First-principles data

LAK gives Ni₅GeAs (P4/mmm, no. 123) an average volume per atom of 12.5 Å3/atom.